* Ga2B5N6As in No. 8: DFT-r2SCAN a 9.469 angstrom, b lattice parameter 2.847 angstrom, cell parameter along the c axis 8.740 angstrom
* cadmium diphosphide in No. 33, substitutional Fe impurity at the P site (Fe_P) (site 1 of 2), substitution level 1/16: DFT-r2SCAN total spin moment ms of the cell 3 Bohr magnetons, maximum local spin moment 2.875 Bohr magnetons
* NaMn3O6(010) in No. 12, 4.2-Å-thick slab: DFT-PBEsol γ_surf 1.40 J/m2
* Pb4Se3Te in No. 11: DFT-HSE06 minimum distance between any two atoms 3.053 angstrom
* AlB3N4 in No. 160: HSE12 calculated electronic band gap 4.66 eV
* ZrNi2Si3 in No. 12, substitutional Sb impurity at the Si site (Sb_Si) (5-fold site), substitution level 1/24: DFT-r2SCAN a 5.386 angstrom, b lattice parameter 5.385 angstrom, cell parameter along the c axis 12.04 angstrom, average nearest-neighbor distance at the 5-coordinate dopant site 2.440 angstrom, volumetric strain based on volume per atom 1.690 %
* Na4UO5 in No. 87: N12 V/N 13.1 Å³ per atom
* Cs3TeO3F3 in No. 146, substitutional N impurity at the O site (N_O), substitution level 1/9: r2SCAN+D3(BJ)-ATM (remark: doubtful: it includes the strain energy of another functional's geometry) ΔE_sub 4.94 eV
* Hf2PdSb3 in No. 115, substitutional Au impurity at the Pd site (Au_Pd), substitution level 1/4: DFT-PBEsol ΔE_sub 0.31 eV
* TlAsTe2(11-20) in No. 160, 6.2-Å-thick slab: BEEF-vdW electron affinity 4.24 eV
* Th2NBiO in No. 119: DFT-r2SCAN bulk elastic modulus 100 GPa
* karelianite (vanadium sesquioxide), substitutional Pb impurity at the vanadium site (Pb_V), substitution level 1/16: DFT-r2SCAN (remark: doubtful: two programs disagree under PBEsol) total spin moment ms of the cell 29 Bohr magnetons
* MgZnTe2 in Pna21, (010) surface, 17.7 Å film: PBEsol+U (remark: doubtful: it includes the strain energy of another functional's geometry) γ_surf 0.31 J/m2
* HfPd4Zn5(101) in No. 123, 12.1-Å-thick slab: DFT-HSE06 WF 4.19 eV
* Ga4AlAs5 in No. 8: DFT-r2SCAN electron band mass 0.07 mₑ
* Zr2SeTe3 in No. 6, two-dimensional structure, 1L: rev-vdW-DF2 formation energy -0.91 eV per atom
* CaCu2Si(10-10) in No. 166, 7.1-Å-thick slab: DFT-HSE06 calculated electronic band gap 0.00 eV
* Li2AgMnCl6 in No. 1, substitutional Se impurity at the Cl site (Se_Cl) (site 5 of 6), 5.56% Se doping: MGGAC (remark: doubtful: the run may have ended in a false, metastable or unconverged electronic or spin state) total spin moment ms of the cell 13.02 Bohr magnetons, maximum local spin moment 4.040 Bohr magnetons
* VMo in No. 221, substitutional Nb impurity at the vanadium site (Nb_V), substitution level 1/16: DFT-r2SCAN ΔE_sub 0.25 eV
* Ca2CuFeO3Se in No. 129: DFT-r2SCAN bulk elastic modulus 97 GPa
* Hf5Fe4Al in P4/mmm, (110) surface, 8.8 Å film: DFT-PBEsol WF 4.36 eV
* CsCl-type ruthenium monosilicide, substitutional Re impurity at the Si site (Re_Si), substitution level 1/16: MS-PBEl ΔE_sub 3.84 eV
* BaPdP(100) in No. 109, 8.7-Å-thick slab: DFT-HSE06 (remark: doubtful: it includes the strain energy of another functional's geometry) γ_surf 0.74 J/m2
* CuAgCdGeS2Se2 in No. 5: PET-OMat-S (machine-learned potential) V/N 23.6 Å³ per atom
* La3Rh2 in No. 148, substitutional Zr impurity at the La site (Zr_La) (4-fold site), substitution level 1/18: DFT-HSE06 N(E) within ~0.4 eV of EF 0.656 states/eV per atom
* Zr3C in R-3m, (11-20) surface, 9.7 Å film: DFT (LDA) WF 3.44 eV
* Mg3Pd3In in No. 166, substitutional Fe impurity at the Pd site (Fe_Pd), substitution level 1/12: DFT-r2SCAN ΔE_sub 2.38 eV
* AlAs in P42/mnm, Sb substituting for As, 1 in 16: DFT-r2SCAN ΔE_sub 1.00 eV
* VNi2Zn in No. 123, substitutional Hg impurity at the Zn site (Hg_Zn), substitution level 1/8: OFR2 (remark: doubtful: it includes the strain energy of another functional's geometry) ΔE_sub 1.40 eV
* Hg3Se2Te in No. 25, substitutional Al impurity at the Hg site (Al_Hg) (site 4 of 4), substitution level 1/12: DFT-HSE06 calculated gap between the highest occupied and lowest unoccupied levels 0.000 eV
* monoclinic zinc molybdate, substitutional Au impurity at the Mo site (Au_Mo), substitution level 1/4: DFT-HSE06 (remark: doubtful: it includes the strain energy of another functional's geometry) ΔE_sub 11.41 eV
* TaNiP in No. 62, neutral Ta vacancy (V_Ta), 24-atom host supercell: PBEsol+DMFT largest long-lived d-shell local moment in the paramagnetic state 0.043 Bohr magnetons, maximum equal-time d-shell moment 0.995 Bohr magnetons